Calculated properties

[r²SCAN+SOC] TaRhP (space group Pnma), (010)-oriented surface, 3.7 Å thick film: density of states within about 0.2 eV of the Fermi level = 0.514 states/eV per atom